Computed values

the second transition state in the aqueous cleavage of the Si-Si bond of SiF-Si at a corner of a ten-atom cage cut from silicon and capped with H, as on a (111) face (a cluster model of silicon) by water, 3 further explicit waters, in pure water, associative path; at this point: Si-Si breaks and 2 H transfers | ωB97M-V/SMD//B3LYP-D4 | Wiberg bond index of the Si–Si bond to the leaving group 0.10 | intrinsic atomic orbital partial charge on the central silicon atom 1.08 e | IAO partial charge of the leaving silicon atom -0.35 e